Computed values

HSE06+rVV10 on r²SCAN+rVV10 geometries run on Mg (single atom) / free-standing pristine 1L 1H-MoTe2 (remark: the same calculation in r2SCAN+rVV10 missed its lab check) finished: adsorption energy at the most stable site, relative to the isolated atom (positive = bound) = 0.38 eV, E_TS (through-sheet penetration, free atom = 0) = 1.36 eV
rev-vdW-DF2 on r²SCAN+rVV10 geometries run on Sn on free-standing graphene with an O_4 divacancy (O substituting rim carbons) (remark: the same calculation in r2SCAN+rVV10 missed its lab check) finished: adsorption energy at the most stable site, relative to the isolated atom (positive = bound) = 1.18 eV, E_TS (through-sheet penetration, free atom = 0) = 0.70 eV, energy of the most strongly bound site measured from the adatom state on the pristine sheet = -0.71 eV, energy difference between the penetration transition state and an adatom on the pristine sheet, positive if the transition state is higher = 1.17 eV
r²SCAN+rVV10 on rev-vdW-DF2 geometries run on one Zr atom on free-standing monolayer 1H-NbS2 with two S vacancies, one in each face and as close as they can be (remark: this method missed its lab check; noisy, as this method makes the sheet falsely magnetic; a lower state that displaces an atom of the sheet isn't counted) finished: adsorption energy at the most stable site, relative to the isolated atom (positive = bound) = 7.09 eV, energy of the most strongly bound site measured from the adatom state on the pristine sheet = 0.19 eV
HSE06+rVV10 on r²SCAN+rVV10 geometries run on 1H-WS2 monolayer, free-standing, with one top-side S point vacancy and one Cs atom (remark: the same calculation in r2SCAN+rVV10 missed its lab check) finished: adsorption energy at the most stable site, relative to the isolated atom (positive = bound) = 2.95 eV, E_TS (through-sheet penetration, free atom = 0) = 9.98 eV, energy of the most strongly bound site measured from the adatom state on the pristine sheet = -1.31 eV, energy difference between the penetration transition state and an adatom on the pristine sheet, positive if the transition state is higher = 11.62 eV
DFT-r2SCAN run on cubic Cu [No. 225], substitutional Cl-F pair (both on Cu sites), 108-site supercell, 2.67 Å apart, on lattice sites 2.53 Å apart, sharing no host neighbours (remark: this method missed its lab check on indium's pairs in Cu and Ag) finished: E_bind (> 0 attractive, < 0 repulsive) = 0.825 eV
RPBE on r²SCAN+rVV10 geometries run on Fe (single atom) / free-standing 1L h-BN with one V_B (remark: the same calculation in r2SCAN+rVV10 missed its lab check) finished: adsorption energy at the most stable site, relative to the isolated atom (positive = bound) = 7.94 eV, E_TS (through-sheet penetration, free atom = 0) = -6.88 eV, energy of the most strongly bound site measured from the adatom state on the pristine sheet = -8.08 eV, energy difference between the penetration transition state and an adatom on the pristine sheet, positive if the transition state is higher = -7.03 eV
HSE06+rVV10 on r²SCAN+rVV10 geometries run on Ni (single atom) / free-standing pristine 1L 1H-WS2 (remark: the same calculation in r2SCAN+rVV10 missed its lab check) finished: adsorption energy at the most stable site, relative to the isolated atom (positive = bound) = 2.08 eV, E_TS (through-sheet penetration, free atom = 0) = 1.76 eV
r²SCAN+rVV10 run on single Cd atom on free-standing graphene with a four-atom hole made by removing one C and the three atoms bonded to it, whose 6 rim atoms each carry one H (remark: this method missed its lab check) finished: adsorption energy at the most stable site, relative to the isolated atom (positive = bound) = 0.22 eV, E_TS (through-sheet penetration, free atom = 0) = 2.26 eV, E_f at the lowest-energy site (μ_Cd = bulk Cd) = 1.11 eV, transition-state energy for passing through the sheet, relative to bulk Cd = 3.59 eV, energy of the most strongly bound site measured from the adatom state on the pristine sheet = -0.05 eV, energy difference between the penetration transition state and an adatom on the pristine sheet, positive if the transition state is higher = 2.44 eV
rev-vdW-DF2 on r²SCAN+rVV10 geometries run on Nb adatom on substrate-free graphene with a nanopore of four missing atoms (one C and its three nearest neighbours) (remark: the same calculation in r2SCAN+rVV10 missed its lab check) finished: adsorption energy at the most stable site, relative to the isolated atom (positive = bound) = 6.23 eV, energy of the most strongly bound site measured from the adatom state on the pristine sheet = -4.76 eV
rev-vdW-DF2 run on one Mg atom on a free-standing trigonal-prismatic (1H) NbS2 monolayer lacking one S atom in the upper face and the S atom directly beneath it (remark: the same calculation in r2SCAN+rVV10 missed its lab check) finished: adsorption energy at the most stable site, relative to the isolated atom (positive = bound) = 2.52 eV, E_TS (through-sheet penetration, free atom = 0) = -0.57 eV, E_f at the lowest-energy site (μ_Mg = bulk Mg) = -1.15 eV, transition-state energy for passing through the sheet, relative to bulk Mg = 0.80 eV, energy of the most strongly bound site measured from the adatom state on the pristine sheet = 0.38 eV, energy difference between the penetration transition state and an adatom on the pristine sheet, positive if the transition state is higher = 2.32 eV
r²SCAN+rVV10 run on one K atom on free-standing graphene with a four-atom hole (one C and its three neighbours) (remark: this method missed its lab check) finished: adsorption energy at the most stable site, relative to the isolated atom (positive = bound) = 3.09 eV, E_TS (through-sheet penetration, free atom = 0) = 0.00 eV, E_f at the lowest-energy site (μ_K = bulk K) = -2.17 eV, transition-state energy for passing through the sheet, relative to bulk K = 0.92 eV, energy of the most strongly bound site measured from the adatom state on the pristine sheet = -1.64 eV, energy difference between the penetration transition state and an adatom on the pristine sheet, positive if the transition state is higher = 1.45 eV
rev-vdW-DF2 on r²SCAN+rVV10 geometries run on single Ir atom on freestanding monolayer 1H-WS2 with a V_W defect (remark: the same calculation in r2SCAN+rVV10 missed its lab check) finished: adsorption energy at the most stable site, relative to the isolated atom (positive = bound) = 10.09 eV, energy of the most strongly bound site measured from the adatom state on the pristine sheet = -7.01 eV
r²SCAN+rVV10 run on one Mo atom on free-standing pristine graphene, at 6% biaxial tension (remark: this method missed its lab check) finished: adsorption energy at the most stable site, relative to the isolated atom (positive = bound) = 0.64 eV, E_TS (through-sheet penetration, free atom = 0) = 2.68 eV, E_f at the lowest-energy site (μ_Mo = bulk Mo) = 5.35 eV, transition-state energy for passing through the sheet, relative to bulk Mo = 8.67 eV
RPBE on r²SCAN+rVV10 geometries run on single Ru atom on freestanding h-BN monolayer with a 21.8° tilt grain boundary of pentagon-heptagon (5-7) pairs containing B-B bonds (remark: the same calculation in r2SCAN+rVV10 missed its lab check) finished: adsorption energy at the most stable site, relative to the isolated atom (positive = bound) = 1.69 eV, E_TS (through-sheet penetration, free atom = 0) = 0.74 eV, energy of the most strongly bound site measured from the adatom state on the pristine sheet = -1.35 eV, energy difference between the penetration transition state and an adatom on the pristine sheet, positive if the transition state is higher = 1.09 eV
rev-vdW-DF2 on r²SCAN+rVV10 geometries run on isolated Pd atom on a suspended pristine InSe monolayer (remark: the same calculation in r2SCAN+rVV10 missed its lab check) finished: adsorption energy at the most stable site, relative to the isolated atom (positive = bound) = 3.78 eV, E_TS (through-sheet penetration, free atom = 0) = -2.46 eV
RPBE on r²SCAN+rVV10 geometries run on Cr (single atom) / free-standing pristine 1L 1H-MoTe2 (remark: the same calculation in r2SCAN+rVV10 missed its lab check) finished: adsorption energy at the most stable site, relative to the isolated atom (positive = bound) = 1.88 eV